First-principles data

compound & space group & case & theory & remark & result \\
\hline
H$_{3}$PO$_{4}$ & No. 8 & pressurized to 4 GPa & r2SCAN+D4 & - & reciprocal of the direction-averaged inverse hole effective mass 2.463 m0 \\
Be$_{3}$Hg$_{2}$S$_{3}$Te$_{2}$ & No. 119 & - & PET-MAD-S 1.6 (machine-learned potential) & - & K$_{0}$ 64 GPa \\
Mn-Ir-Ga-Al compound Mn$_{2}$Ir$_{4}$GaAl & No. 123 & - & DFT-HSE06 & doubtful: it includes the strain energy of another functional's geometry & ΔE$_{f}$ -0.68 eV/atom \\
Ca3PbH2 & Cmcm & - & DFT-PBEsol & - & isotropic shear modulus μ (Hill approximation) 25.35 GPa; VRH-averaged elastic modulus E 61.82 GPa; polycrystalline Poisson's ratio ν (Hill average) 0.219; v$_{L}$ (polycrystal) 4.090 km/s; transverse sound velocity v$_{t}$ of the polycrystalline aggregate 2.452 km/s; θ$_{D}$ from the mean sound velocity 289.9 K \\
Rh-Co-Al compound Rh$_{4}$CoAl$_{5}$ & No. 123 & - & DFT-r2SCAN & - & a 2.959 angstrom; length of lattice vector c 14.69 angstrom; crystal density 7.819 g/cm^3; average nearest-neighbor distance ⟨d$_{NN}$⟩ 2.541 angstrom \\
Co-Cu-Al compound Co$_{3}$CuAl$_{3}$ & No. 160 & - & DFT-PBEsol & doubtful & net magnetic moment μ 0.34 μB per atom \\
Mg-Sn-Bi compound MgSn$_{2}$Bi$_{2}$ & No. 166 & - & DFT-r2SCAN & - & DOS within ~0.2 eV of E$_{F}$ 0.282 states/eV per atom; isotropic shear modulus μ (Hill approximation) 21.82 GPa; VRH-averaged elastic modulus E 55.62 GPa; stiffness matrix element C11 77.41 GPa; stiffness matrix element C12 26.01 GPa; stiffness matrix element C13 28.29 GPa \\
Y-Ni-Ga-Al compound YNi$_{4}$GaAl$_{2}$ & No. 166 & - & DFT-r2SCAN & - & V/N 14.3 Å³ per atom \\